## CdSnGe2O6 in C2/c
SG4 results
mean electronic relative permittivity: 5.045
long-wavelength refractive index (mean over directions): 2.246

## trigonal AcScTeO₆ in P312, No. 149
EV93 results
mean electronic relative permittivity: 3.656
long-wavelength refractive index (mean over directions): 1.912
birefringence (extraordinary less ordinary index): -0.101